Simulation summary

c-Si, Fe–H complex (Feᵢ–Hᵢ), charge +2, spin 3/2, about Cs symmetry, nucleus: Si with 4 Si at 2.34 to 2.36 Å, 4.79 Å from the atom with the most spin, mean of 2 alike / DFT-HSE06 (remark: the isotropic part lacks core polarization) / isotropic hyperfine interaction with the ²⁹Si nucleus -2.33 MHz / anisotropic ²⁹Si hyperfine constant b (A∥ = a + 2b) -0.73 MHz